First-principles data

With hybrid DFT (HSE06), we obtain for InNa2BO4 (I-4) a lowest ω_opt(Γ) (< 0 if imaginary) of 128.8 cm-1.
With PET-OMAD-S (machine-learned potential), we obtain for Al5P2AsSb2 (Imm2) a lowest ω_opt(Γ) (< 0 if imaginary) of 54.94 cm-1.
Calculations on Al3Y2 (Cmcm) with PET-OMat-S (machine-learned potential) yield a lowest ω_opt(Γ) (< 0 if imaginary) of 69.28 cm-1.
Calculations on TiGe2SiO8 (Cmmm) with MACE-MPA-0 (machine-learned potential) yield a lowest ω_opt(Γ) (< 0 if imaginary) of 171.2 cm-1.
Calculations on Pd2ZrLi (P63/mmc) with hybrid DFT (HSE06) yield a lowest ω_opt(Γ) (< 0 if imaginary) of 77.28 cm-1.
Calculations on La4CuAg5 (Amm2) with DFT (PBEsol) yield a lowest ω_opt(Γ) (< 0 if imaginary) of 29.70 cm-1.
With MACE-MPA-0 (machine-learned potential), we obtain for CoSbTe (Pmn21) a lowest ω_opt(Γ) (< 0 if imaginary) of 90.73 cm-1.
With SevenNet-l3i5+D3(BJ) (machine-learned potential), we obtain for MgTe2O5 (C2/c) a lowest ω_opt(Γ) (< 0 if imaginary) of 54.17 cm-1.
Calculations on Pt2CoMo (P4/mmm) with EAM (force field) yield a lowest ω_opt(Γ) (< 0 if imaginary) of 101.5 cm-1.
With MACE-MPA-0 (machine-learned potential), we obtain for Ga3Al4N3As4 (Imm2) (remark: doubtful: it relaxed to a cell whose proportions differ from the given one's by over 8%) a lowest ω_opt(Γ) (< 0 if imaginary) of 41.68 cm-1.
Calculations on TlHg2CsTe4 (I222) with PET-OMat-S (machine-learned potential) yield a lowest ω_opt(Γ) (< 0 if imaginary) of 16.19 cm-1.
With MACE-MPA-0 (machine-learned potential), we obtain for Na2K3Br5 (I4/mmm) a lowest ω_opt(Γ) (< 0 if imaginary) of 28.23 cm-1.